Simulation summary

Calculations on LiNaTe (space group F-43m, #216) with r²SCAN+rVV10 yield a net magnetization of 0.00 Bohr magnetons per atom.
With r2SCAN meta-GGA, we obtain for Ru3CoBi3O13 (space group Cm, #8) a net magnetization of 0.10 Bohr magnetons per atom.
With r2SCAN meta-GGA, we obtain for PdFe6LiN2 (space group Immm, #71) a net magnetization of 1.68 Bohr magnetons per atom.
With r2SCAN meta-GGA, we obtain for SrPbF6 (space group R-3) a net magnetization of 0.00 Bohr magnetons per atom.
With r²SCAN+rVV10, we obtain for LuBiF6 (space group P-6) a net magnetization of 0.00 Bohr magnetons per atom.
Calculations on Ti2ErB6 (space group P6/mmm, #191) with GGA-PBE (remark: 4f moments left out) yield a net magnetization of 0.00 Bohr magnetons per atom.
With r²SCAN+U, we obtain for Cs2MgVCl6 (space group P-3m1) a net magnetization of 0.00 Bohr magnetons per atom.
Calculations on PdLiB (space group F-43m, #216) with r2SCAN meta-GGA yield a net magnetization of 0.00 Bohr magnetons per atom.
With r2SCAN meta-GGA, we obtain for Zn2NiY6 (space group Immm, #71) a net magnetization of 0.00 Bohr magnetons per atom.
Calculations on PdSrKSb (space group Ama2, #40) with r2SCAN meta-GGA yield a net magnetization of 0.00 Bohr magnetons per atom.
With r2SCAN meta-GGA, we obtain for K3Ta2W2O12 (space group P4/mmm) a net magnetization of 0.00 Bohr magnetons per atom.
Calculations on NbNaS2 (space group P-6m2, #187) with HSEsol yield a net magnetization of 0.00 Bohr magnetons per atom.
Calculations on Pd3I2O12 (space group C2, #5) with r²SCAN+rVV10 yield a net magnetization of 0.00 Bohr magnetons per atom.
Calculations on Li6NH3 (space group C2/c, #15) with GGA-PBE yield a net magnetization of 0.00 Bohr magnetons per atom.
With r²SCAN+rVV10, we obtain for PbSbF7 (space group P-1, #2) a net magnetization of 0.00 Bohr magnetons per atom.
With GGA-PBE, we obtain for Au5Ho2 (space group P2_1/m, #11) (remark: 4f moments left out) a net magnetization of 0.00 Bohr magnetons per atom.
Calculations on In2AgLiSe4 (space group Pmn2_1, #31) with r²SCAN+rVV10 yield a net magnetization of 0.00 Bohr magnetons per atom.
Calculations on PdNa2O3 (space group C2/m, #12) with HSE06+D3 yield a net magnetization of 0.00 Bohr magnetons per atom.
Calculations on Y2NCl3 (space group C2/m) with GGA-PBE yield a net magnetization of 0.00 Bohr magnetons per atom.
With r2SCAN meta-GGA, we obtain for silica (space group I2_13, #199) a net magnetization of 0.00 Bohr magnetons per atom.
With GGA-PBE, we obtain for GdNiSb (space group P63/mmc) a net magnetization of 2.35 Bohr magnetons per atom.
With r²SCAN+rVV10, we obtain for CrAl2S4 (space group I4/m, #87) a net magnetization of 0.00 Bohr magnetons per atom.
Calculations on Ga6Zn7 (space group R-3, #148) with DFT-LDA yield a net magnetization of 0.00 Bohr magnetons per atom.
With GGA-PBE, we obtain for LiB2H7 (space group Cc) a net magnetization of 0.00 Bohr magnetons per atom.